NiPdSi$_{2}$ in Cm, No. 8 was studied in DFT (PBEsol), where its Poisson's ratio (Voigt–Reuss–Hill average) equals 0.396, its isotropic aggregate V$_{P}$ equals 5.452 km s⁻¹, its v$_{t}$ (polycrystal) equals 2.260 km s⁻¹ and its elastic Debye temperature θ$_{D}$ equals 325.6 K.
Al$_{2}$As$_{2}$BiIn in P3m1, No. 156 was studied in PBEsol+D3(BJ), where its lowest zone-center optical phonon frequency (negative if imaginary) equals 30.59 cm⁻¹.